Simulation summary

CdMnCr4S8 (F-43m) by r2SCAN meta-GGA → effective density of states in the valence band at 300 K 3.5e+19 cm⁻³, splitting between the top valence band and the next same-spin band 0.00 eV, energy offset to the valence-band maximum of the other spin channel 0.35 eV
Tl2MnGeTe4 (I-42m) by r²SCAN+rVV10 → number of electrons in occupied 6s states per Tl atom 1.9, mean energy of the filled thallium 6s states measured from the valence band edge -4.89 eV, number of electrons in occupied 6p states per Tl atom 1.2, number of electrons in occupied 3d states per Mn atom 5.4, mean energy of the filled manganese 3d states measured from the valence band edge -3.15 eV, number of electrons in occupied 4s states per Ge atom 1.4